| Formula | Theory | Remark | Result |
|---|---|---|---|
| exchange reaction WO(CH$_{3}$)$_{3}$F(g) + Al(CH$_{3}$)$_{3}$(g) → WO(CH$_{3}$)$_{4}$(g) + Al(CH$_{3}$)$_{2}$F(g) | ωB97M-V//ωB97X-D3(BJ) | not checked against measurements | heat of reaction ΔH at 298 K -10.4 kJ/mol; ΔG$_{rxn}$ (100 °C, 1 bar) -9.0 kJ/mol; ΔG$_{rxn}$ (200 °C, 1 bar) -9.1 kJ/mol; ΔG$_{rxn}$ (300 °C, 1 bar) -9.3 kJ/mol; ΔG$_{rxn}$ (400 °C, 1 bar) -9.6 kJ/mol |
| exchange reaction IrCl(CO)$_{3}$(g) + Al(C$_{2}$H$_{5}$)$_{3}$(g) → Ir(C$_{2}$H$_{5}$)(CO)$_{3}$(g) + Al(C$_{2}$H$_{5}$)$_{2}$Cl(g) | PW6B95-D3(BJ)//ωB97X-D3(BJ) | not checked against measurements | heat of reaction ΔH at 298 K -59.5 kJ/mol |